{"compound": "Ti3V3Ir2", "space_group": "R32", "method": "PBEsol+SOC", "remark": "doubtful: it includes the strain energy of another functional's geometry", "enthalpy of formation [eV/atom]": -0.55}
{"compound": "Zr2PtNi3Si4", "space_group": "#115", "method": "DFT (PBEsol)", "enthalpy of formation [eV/atom]": -0.92}
{"compound": "Lu2SbO2", "space_group": "#139", "method": "MACE-MPA-0 (machine-learned potential)", "enthalpy of formation [eV/atom]": -2.85}
{"compound": "Zr2S", "space_group": "#194", "method": "DFT-LDA", "enthalpy of formation [eV/atom]": -1.31}
{"compound": "Mo2SnS3Se3", "space_group": "#156", "method": "rev-vdW-DF2", "enthalpy of formation [eV/atom]": -0.46}
{"compound": "Ru2FeAl", "space_group": "Fm-3m", "method": "DFT (PBEsol)", "remark": "not the ground state", "enthalpy of formation [eV/atom]": -0.26}
{"compound": "cesium hexabromobismuthate(III) (Cs3BiBr6)", "space_group": "#225", "method": "r2SCAN meta-GGA", "enthalpy of formation [eV/atom]": -1.66}
{"compound": "carbon dioxide (CO2)", "space_group": "#62", "method": "HSE06+D3(BJ)", "remark": "doubtful: it includes the strain energy of another functional's geometry", "enthalpy of formation [eV/atom]": -1.34}